the aqueous equilibrium [VO(H2O)5]²⁺ + C2H3O2⁻ ⇌ [VO(C2H3O2)(H2O)4]⁺ + H2O, ligand, in any protonation state: acetate / PBE0-D3(BJ)/SMD//B3LYP-D4 with no outer waters (remark: the same calculation in ωB97M-V/SMD missed its lab check; the method's mean absolute error on like measurements is 10.0 log units) / base-10 logarithm of the binding constant K at 25 °C 13.3
Mg1 Se4 Zn3 (P-43m, no. 215), substitutional Zr impurity at the Zn site (Zr_Zn), an ordered alloy / r2SCAN with HSE06 band edges (remark: less sure for a partly filled d or f shell; the host's gap may be too narrow) / trap level E_t − E_v (2+/+) 1.46 eV / trap depth E_c − E_t (2+/+) 1.18 eV / trap level E_t − E_v (+/0) 2.40 eV / trap depth E_c − E_t (+/0) 0.23 eV
YAG (Y3Al5O12) (Ia-3d, no. 230), substitutional Se impurity at the O site (Se_O) / r2SCAN with HSE06 band edges (remark: an unsure finite-size correction; the carriers may be the host's own; a charge may not be stable; the host's gap may be too narrow) / trap level E_t − E_v (6+/4+) 0.45 eV / trap depth E_c − E_t (6+/4+) 5.80 eV
BN (F-43m), N on B's site, charge +1, spin 1/2, about C3v symmetry, nucleus: B with 4 N at 1.55 to 1.57 Å, 3.79 Å from the atom with the most spin, mean of 3 alike / DD-PBE0 on HSE06 geometries / a_iso(¹¹B) 3.50 MHz / ¹¹B anisotropic hyperfine constant b (A∥ = a + 2b) 0.71 MHz / boron-11 quadrupole coupling constant (QCC) 0.10 MHz / spin-up minus spin-down electron count in the atom's Voronoi cell 0.004 electrons
cyclo[C(CH2)CHCHCHCH]* → cyclo[C(CH)CHCHCHCH]* + H* on Ir(100) / r2SCAN+rVV10//rev-vdW-DF2 (remark: the same calculation in rev-vdW-DF2 missed its lab check) / reaction barrier measured from the adsorbed reactant 0.77 eV / E_a,app (from the gas-phase reactant) -4.11 eV
substrate-free HfO2 film with a thickness of 6 cation layers, cut parallel to the (001) plane of the polar Pca21 crystal, polar axis c, 1×2 cell, with 2 × (OH⁻ added on the positive face and H⁺ added on the negative face), doped with 1 Nb for Hf and 1 N for O per 52 Å² cell, dopants in the outermost cation layer at the polarization's negative face / r2SCAN+rVV10 (remark: not checked against measurements) / d_min(Nb–N) 3.85 angstrom
In-Ga-Zn oxide (amorphous, 1:1:2 metal atomic ratio), In atom (bonded to 4 O at 2.02 to 2.14 Å), defect-free, quenched sample 7 / LAK on r2SCAN geometries (remark: such values missed their lab check, which had only other elements; a learned potential made the glass) / ¹¹⁵In NMR quadrupolar coupling parameter C_Q 222 MHz
HfZrO4 (Pc), Sb on Hf's site, polar orthorhombic phase, Hf and Zr in alternate (001) planes, charge 0, spin 1/2, about C1 symmetry, nucleus: Zr with 7 O at 2.05 to 2.31 Å, 3.6 Å from the atom with the most spin / PBEsol on HSE06 geometries (remark: this charge is never the stable one; the isotropic part lacks core polarization) / ⁹¹Zr anisotropic hyperfine coupling constant b (A∥ = a + 2b) -0.34 MHz